Simulation summary

Zr<sub>2</sub>Sr<sub>2</sub>Sb<sub>2</sub>OF<sub>2</sub> (I4/mmm), (100) surface plane, 4.3 Å film
functional: PBEsol
IP: 3.15 eV

TaAgS<sub>3</sub> (Cmcm), Pt incorporated on the Ag sublattice (Pt<sub>Ag</sub>), 1 in 6
functional: PET-OMat-S (machine-learned potential)
substitutional energy: 0.87 eV